Calculated properties

Crystal  Symmetry  System  Functional  Calculated band gap [eV]
ordered Mg<sub>0.5</sub>Zn<sub>0.5</sub>Al<sub>2</sub>O<sub>4</sub>  No. 216  +2.4% (001) biaxial strain  GGA-PBE  4.1